1. ZrRh2Cu [P4/mmm]: DFT-HSE06 calculated E_gap 0.00 eV